LDA run on RuO2 (001) surface [#136], 4.6 Å thick finished: DOS within ~0.2 eV of E_F = 0.740 states/eV per atom
PBE run on Li2CuO2 [#71] finished: DOS within ~0.2 eV of E_F = 0.614 states/eV per atom
PBE run on WMo [Cmmm], (100) surface, 6.3 Å film finished: DOS within ~0.2 eV of E_F = 1.262 states/eV per atom
PBE run on ordered PtGe0.5Si0.5 [#11] finished: DOS within ~0.2 eV of E_F = 0.262 states/eV per atom
PBE+D3(BJ) run on Pt2SSe2Te [#156] finished: DOS within ~0.2 eV of E_F = 0.264 states/eV per atom, shear modulus (VRH average) = 43.53 GPa, Hill-averaged Young's modulus = 108.7 GPa, elastic stiffness constant C11 = 187.2 GPa, elastic stiffness constant C12 = 61.51 GPa, elastic stiffness constant C13 = 45.16 GPa
RPBE run on TaV (100) surface [#11], 11.0 Å thick finished: DOS within ~0.2 eV of E_F = 1.556 states/eV per atom
LDA run on collapsed tetragonal CaFe2As2 [#139] finished: DOS within ~0.2 eV of E_F = 0.481 states/eV per atom
PBEsol run on PtNiSi2 [#26] finished: DOS within ~0.2 eV of E_F = 0.236 states/eV per atom